First-principles data

At the r2SCAN level, Mg7In (I4/mmm) shows a single-crystal elastic constant C11 of 66.2 GPa, a single-crystal elastic constant C12 of 31.5 GPa, a single-crystal elastic constant C13 of 27.8 GPa, a single-crystal elastic constant C33 of 68.8 GPa, a single-crystal elastic constant C44 of 27.0 GPa and a single-crystal elastic constant C66 of 27.3 GPa.
At the r2SCAN shifted to the HSE06 gap level, IrO7Pb3 (#63) shows a zero-frequency electronic refractive index of 3.97, a high-frequency dielectric constant of 15.8, an index of refraction at 589 nm of 2.63, a double refraction at long wavelengths of 0.792, a 589 nm birefringence of 0.480 and a direct absorption edge (α = 1 μm⁻¹) of 0.76 eV.
According to r2SCAN, As4Cu2LaY (#99) has a reflectivity for light of wavelength 450 nm of 43 %, a reflectivity for light of wavelength 550 nm of 40 %, a reflectivity for light of wavelength 633 nm of 42 % and a reflectivity for light of wavelength 650 nm of 42 %.
At the r2SCAN level, CuFe2Sc5 (#140) shows a site-resolved magnetic moment (Fe) of 2.23 μB and a site-resolved magnetic moment (Cu) of -0.03 μB.
At the r2SCAN level, Hf3Rh4 (#148) shows a ratio of absorption cross-section to particle volume for a small sphere suspended in water at wavelengths of 400 to 700 nm of 13 μm²/μm³ and a ratio of absorption cross-section to particle volume for a small sphere suspended in water at wavelengths of 700 to 1350 nm of 5.0 μm²/μm³.
According to r2SCAN, Sc8Ni3 (C2/m) has a single-crystal elastic constant C46 of 4.1 GPa.
At the r2SCAN level, Ag3Mg4Rh (#123) shows a calculated E_gap of 0.0 eV.
According to r2SCAN shifted to the HSE06 gap, Ge3Li3P7 (#11) has a calculated offset of the absorption onset above the band gap of 0.57 eV, a direct absorption edge (α = 10 μm⁻¹) of 2.62 eV, a direct-transition absorption coefficient α(589 nm) of 2.6 per μm and a maximum theoretical PV efficiency for a 0.5-micrometer-thick absorber (direct absorption only) of 18.0 %.